Simulation summary

LDA gives Ag2CdGeSe2Te2 (space group C2) (biaxially strained by +1.5% in the (100) plane) (remark: doubtful: the gap is so narrow that the bands may be crossed or inverted) a calculated lowest direct band-gap energy E_dir of 0.021 eV.